Zn2Cd3Mg3Se8 (P-4), mercury atom occupying a cadmium lattice site (Hg_Cd) (site 2 of 2), 1-in-6 replacement / MS1 (remark: doubtful: it includes the strain energy of another functional's geometry) / energy of substitution 0.82 eV
WYO4 (C2/c), (010) slab, 16.4 Å thick film / SG4 / work function φ 3.40 eV
Ba2AuCu (Fm-3m), (110) surface, 11.0 Å film / v2-sregTM (remark: doubtful) / density of electronic states g(E) within roughly 0.2 eV on either side of the Fermi level 1.093 states/eV per atom
Cu5Co6Ru (Pm), neutral copper vacancy defect (Vac_Cu) (next to 5 Co and 7 Cu), 48-atom simulation cell / PBEsol / density of electronic states g(E) within roughly 0.4 eV on either side of the Fermi level 1.020 states/eV per atom / spin polarization P close to the Fermi level -47.10 % / total spin magnetic moment of the cell 39.08 Bohr magnetons / maximum atom-resolved spin moment 1.704 Bohr magnetons
YZnRhGe2 (I-4m2), (100) surface, 8.0 Å film / rMS-RPBEl / calculated E_gap 0.00 eV
ScZrSnC (P-6m2), (11-20) surface, 8.3 Å film / PBEsol / density of electronic states g(E) within roughly 0.2 eV on either side of the Fermi level 0.651 states/eV per atom
NaSrBi, (10-10) film, about 7 Å thick (on the ordered crystal's own axes), with Ba for the outermost Sr / HSE06 / calculated minimum direct band gap 0.692 eV
NiCoAs (Pnma), neutral arsenic-on-cobalt antisite defect (As_Co), vs. pure elements, 24 atoms/cell / r²SCAN (remark: doubtful: it includes the strain energy of another functional's geometry) / formation energy 3.37 eV
Zn4Au3Ba2Ge (P-4m2) / BEEF-vdW (remark: doubtful: it includes the strain energy of another functional's geometry) / enthalpy of formation -0.45 eV/atom
Ru5V4Zr (P4/mmm), (110) slab, 4.2 Å thick film / optB88-vdW / work function φ 4.22 eV
Si3Ge5 (Cm) / r²SCAN / mean Si–neighbor distance (4 nearest neighbors) 2.405 Å / mean Ge–neighbor distance (4 nearest neighbors) 2.419 Å
Zr2TaSe2S3Te (Cm) / vdW-DF3-opt1 / density of electronic states g(E) within roughly 0.4 eV on either side of the Fermi level 0.400 states/eV per atom / energy relative to the composition-weighted average of Zr2TaSe5Te and Zr2TaS5Te in their Cm forms -3.542 meV per atom
InAg (P21/m), (100) slab, 6.5 Å thick film / r²SCAN (remark: doubtful: it includes the strain energy of another functional's geometry) / surface energy γ 0.60 J m⁻²
ScYSi3Ge3 (C2/m) / r²SCAN / theoretical density 4.820 g/cm3 / nearest-neighbor distance averaged over all atoms 2.534 Å / lattice parameter a 20.48 Å / length of lattice vector b 3.869 Å / c 7.582 Å / β (conventional cell) 90.07 deg
WNbSi3C5 (P3m1), neutral niobium vacancy defect (Vac_Nb), 40-atom simulation cell / HISS+SOC / density of electronic states g(E) within roughly 0.4 eV on either side of the Fermi level 0.155 states/eV per atom
Ta4Sr3O12 (Im-3), neutral boron interstitial defect (B_i), vs. pure elements, 38 atoms/cell / r²SCAN / formation energy 3.83 eV
Fe6Co6NiPd (Amm2) / r²SCAN / density of electronic states g(E) within roughly 0.4 eV on either side of the Fermi level 0.584 states/eV per atom / spin polarization P close to the Fermi level -56.06 % / maximum atom-resolved spin moment 3.014 Bohr magnetons
V2Nb3CN4 (P3m1) / PBEsol+DMFT / largest local d moment surviving at long times in the paramagnet 0.188 Bohr magnetons / largest instantaneous d-electron local moment 1.734 Bohr magnetons
Al4CuNi3 (Pmmm), germanium atom occupying an aluminum lattice site (Ge_Al) (next to 8 Ni), 1-in-16 replacement / r²SCAN+SOC / energy of substitution 1.29 eV
SnCdPb3Te5 (Cm) / vdW-DF2 (remark: doubtful) / electron effective mass m* 0.13 m0
Pd3Se2 (R32), neutral Se interstitial, 45-atom cell, Pd-rich / PBEsol / formation energy 2.41 eV
Co2MgB2 (I4/mmm) / PBEsol / enthalpy of formation -0.34 eV/atom
SnGeTeS3 (P1) / PET-MAD-S 1.6+D3(BJ) (machine-learned potential) / enthalpy of formation -0.39 eV/atom
Zr2BN (Cmcm), (001) slab, 6.4 Å thick film / r²SCAN / nearest-neighbor distance averaged over all atoms 2.066 Å / geometric slab thickness excluding atomic radii 4.912 Å / smallest interatomic separation 1.752 Å
In3CuCa3Si2 (P31m), neutral silicon-on-indium antisite defect (Si_In), 27-atom simulation cell / r²SCAN / density of electronic states g(E) within roughly 0.4 eV on either side of the Fermi level 0.263 states/eV per atom
Al4Cu2NiRu (Amm2), neutral nickel-on-ruthenium antisite defect (Ni_Ru), 32-atom simulation cell / r²SCAN / mean outward relaxation of the nearest neighbours around the defect -0.010 Å / largest host-atom relaxation distance 0.043 Å
CaSb2O4 (C2/m), sheet, 1 layer / PET-OMAD-S+D3(BJ) (machine-learned potential) / cleavage energy Ecl 0.57 J m⁻²
Cu4Cd2Si2TeSe7 (Cm) / r²SCAN / energy relative to the composition-weighted average of Cu2CdSiTe4 and Cu2CdSiSe4 in their Aem2 forms 5.444 meV per atom
SnGe9 (Imm2), neutral germanium vacancy defect (Vac_Ge) (site 5 of 5), 30-atom simulation cell / HSE06 / density of electronic states g(E) within roughly 0.4 eV on either side of the Fermi level 0.176 states/eV per atom
Sr2GeAsSb (P-1), (100) slab, 13.5 Å thick film / r²SCAN+D3(BJ)-ATM / ionisation energy 3.62 eV
WTi3 (Cmcm), neutral tungsten vacancy defect (Vac_W), 32-atom simulation cell / BEEF-vdW / density of electronic states g(E) within roughly 0.4 eV on either side of the Fermi level 1.421 states/eV per atom
Fe2PtPdNi8 (P4/mmm), neutral Ni-on-Pt antisite, 48-atom cell / BEEF-vdW / density of electronic states g(E) within roughly 0.4 eV on either side of the Fermi level 1.028 states/eV per atom / spin polarization P close to the Fermi level -54.80 % / total spin magnetic moment of the cell 44.99 Bohr magnetons / maximum atom-resolved spin moment 2.902 Bohr magnetons